Computed values

| Compound | Symmetry | Case | Method | Remark | Surface formation energy [J/m²] |
|---|---|---|---|---|---|
| ordered AlAs0.6Sb0.4(010) slab | Cm | 8.3 Å film | MS0 | doubtful: it includes the strain energy of another functional's geometry | 0.8 |